Calculated properties

compound, case, functional, remark, binding energy E_b of the hafnium 4f7/2 level with respect to the vacuum level of the surface without adsorbates (calibrated to one measured line) [eV]
bare monoclinic HfO2(001), "surface Hf atom (bonded to 6 O; 0.9 Å below the adsorbate-free surface's top heavy atom) beside reacted SiF4 (split into F3Si (on Hf and O) and F (on Hf)), coverage 0.95 per nm²", r²SCAN ΔSCF on r²SCAN+rVV10 geometries, "its lab check passed, but had no case like this; the surface is metastable, as it has a lower form; its calibration, in a metal, may not carry over; other products may be lower; less sure for a transition metal in a compound", 22.12